1. La4SiP2Se [P-1]: optPBE-vdW average DOS within approximately ±0.4 eV of the Fermi level 0.362 states/eV per atom
2. HfZrV4 [F-43m], neutral Hf(V) center, simulation box of 24 atoms: MS-B86bl average DOS within approximately ±0.4 eV of the Fermi level 1.744 states/eV per atom
3. ScIn2S4 [Imma]: r2SCAN+SOC average DOS within approximately ±0.4 eV of the Fermi level 0.403 states/eV per atom
4. Ti2Cr2CN3 [R-3m], neutral V(Cr) center, simulation box of 32 atoms: DFT-HSE06 average DOS within approximately ±0.4 eV of the Fermi level 0.239 states/eV per atom, spin polarisation in the vicinity of the Fermi level 10.03 %, total magnetization of the cell 15.64 Bohr magnetons, maximum local spin moment 2.534 Bohr magnetons